DFT results

Q: What does DFT-r2SCAN give for double perovskite strontium gallium tantalate in No. 225?
A: The mean atoms-in-molecules (AIM) charge on Sr is 1.64 e, the mean atoms-in-molecules (AIM) charge on Ga is 2.05 e, the mean atoms-in-molecules (AIM) charge on Ta is 2.98 e and the mean atoms-in-molecules (AIM) charge on O is -1.38 e.

Q: What does DFT-r2SCAN give for Sc4MoAl3 in No. 139?
A: The ε1 at 633 nm is 10 and the imaginary dielectric function ε2(633 nm) is 25.